DFT results

We ran PET-OMat-S (machine-learned potential) on Sr2Mg2BiSb [I4mm, #107] (1 + 1 superlattice) and found that its elastic Debye temperature is 221.7 K.
When Ni4In3Sn3 [P2/m] (1 + 1 superlattice) is calculated with DFT-PBEsol, the energy of formation is -0.17 eV per atom.
We ran vdW-DF3-opt1 on V2CSn MAX phase [P63/mmc, #194] and found that its calculated band gap is 0.00 eV.
We ran r²SCAN+SOC on V10PtRh [Pmmm, #47] (1 + 1 superlattice) (remark: doubtful: it includes the strain energy of another functional's geometry) and found that its energy of formation is -0.30 eV per atom.
When a free-standing 2D crystal of HfSSe (two layers, turned 180°, Se over S) is calculated with LDA (VWN), the calculated band gap is 0.58 eV.
We ran DFT-HSE06 on Cd2SeS [P3m1, #156] (3 + 3 superlattice) and found that its density is 5.119 g/cm³, its mean distance to the nearest neighbour is 2.591 Å, its lattice constant a is 4.258 Å, its lattice constant c is 20.82 Å, its mean distance from Se to its 4 nearest neighbours is 2.641 Å and its mean distance from S to its 4 nearest neighbours is 2.572 Å.
We ran DFT-PBEsol on TaNbCr4 [F-43m] and found that its calculated band gap is 0.00 eV.
We ran PET-OMAD-S (machine-learned potential) on TaNbAl6 [P4/nmm, #129] (2 + 2 superlattice) and found that its energy of formation is -0.37 eV per atom.
We ran WC on Nb5Ag [Cmmm, #65] and found that its density of states within about 0.4 eV of the Fermi level is 0.983 states/eV per atom.
We ran rev-vdW-DF2 on molybdenum dioxide [R3m, #160] and found that its median energy of the optical transitions is 4.009 eV.
When rutile niobium dioxide [P42/mnm, #136] is calculated with RPA@r²SCAN, the energy of formation is -2.62 eV per atom. When it is measured, the formation enthalpy is -797 kJ/mol (rutile type).
We ran DFT-HSE06 on Ir3PtNi2 [P3m1, #156] (remark: doubtful: the cells may be in different spin or electronic states, so their differences needn't come from the stated change) and found that its spin polarisation near the Fermi level is 2.93 % and its largest spin moment on one atom is 1.327 μB.
When Ti2TaMoCu2 [P4mm, #99] (1 + 1 superlattice) is calculated with DFT (LDA), the density of states within about 0.4 eV of the Fermi level is 0.758 states/eV per atom.
We ran MS1 on HfZrCu2SnSiP2 [P-4m2, #115] (2 + 2 superlattice) (remark: doubtful: it includes the strain energy of another functional's geometry) and found that its energy of formation is -0.53 eV per atom.
When WPtRhCo [Ama2] (1 + 1 superlattice) is calculated with r²SCAN+rVV10, the net moment is 0.36 μB per atom.
We ran DFT-PBEsol on BaSrCu2Si4 [C2/m, #12] (2 + 2 superlattice) and found that its volume is 19.6 Å³ per atom.
We ran PBEsol+SOC on LaZr2Pd2 [I4/mmm, #139] and found that its density of states within about 0.4 eV of the Fermi level is 0.879 states/eV per atom.
We ran DFT-HSE06 on Hf2ZrScNb4 [Cmm2, #35] (1 + 1 superlattice) and found that its density of states within about 0.4 eV of the Fermi level is 1.087 states/eV per atom.
When Ca2LaScCu2Se6 [P-1, #2] (2 + 2 superlattice) is calculated with DFT-r2SCAN, the energy of formation is -1.68 eV per atom.
When Ti2Ta2C3 [C2/m, #12] is calculated with DFT-r2SCAN, the mean distance from Ta to its 4 nearest neighbours is 2.164 Å.
When CsKAgF5 [Pmmm, #47] (1 + 1 superlattice) is calculated with DFT-r2SCAN, the mean distance from K to its 10 nearest neighbours is 2.940 Å.
When Nb2Ta2AlGa [P-3m1, #164] (2 + 2 superlattice) is calculated with SevenNet-0 (machine-learned potential), the shear modulus (Hill average) is 24.49 GPa, the Young's modulus (Hill average) is 70.05 GPa, the Poisson's ratio (Hill average) is 0.430, the longitudinal speed of sound in a polycrystal is 4.396 km/s, the transverse speed of sound in a polycrystal is 1.540 km/s and the elastic Debye temperature is 201.6 K.
When Sr2MnZnO2SeS [P3m1] (1 + 1 superlattice) is calculated with DFT-PBEsol, the reflectance at 589 nm is 19.61 %, the refractive index at 589 nm is 2.586, the extinction coefficient at 589 nm is 0.088, the refractive index at 193 nm is 2.248 and the extinction coefficient at 193 nm is 1.524.
When HfTaS2Se2 [Cm, #8] is calculated with r²SCAN+rVV10, the volume is 22.1 Å³ per atom.
When Cu5Pt5InPb [Pmm2, #25] (2 + 2 superlattice) is calculated with DFT-r2SCAN, the calculated band gap is 0.00 eV.
We ran DFT-r2SCAN on CuAgAl2O4 [R-3m, #166] (2 + 2 superlattice) (remark: doubtful: two programs disagree under PBEsol) and found that its calculated band gap is 1.16 eV.
We ran DFT-PBEsol on TiNbFe3Pt3 [Pmm2] (1 + 1 superlattice) and found that its energy of formation is -0.51 eV per atom.
When YBiO3 [P3m1] (1 + 1 superlattice) is calculated with DFT-PBEsol, the transverse speed of sound in a polycrystal is 2.264 km/s and the elastic Debye temperature is 312.7 K.
We ran DFT-r2SCAN on Ba2HFI2 [P-4m2] (1 + 1 superlattice) and found that its mean electron mass is 0.53 electron masses.
We ran DFT-HSE06 on SiGe [P21, #4] (2 + 2 superlattice) and found that its density is 4.335 g/cm³, its mean distance to the nearest neighbour is 2.401 Å, its lattice constant a is 5.782 Å, its lattice constant b is 5.781 Å, its lattice constant c is 6.926 Å and its β of the conventional cell is 90.48 °.
We ran DFT-PBEsol on FeB-type titanium monosilicide and found that its energy of formation is -0.85 eV per atom. Experiment gives it a formation enthalpy of -164.6 kJ/mol (298 K).
We ran DFT-r2SCAN on Ru3Co2Cu [P3m1, #156] and found that its net moment is 0.61 μB per atom.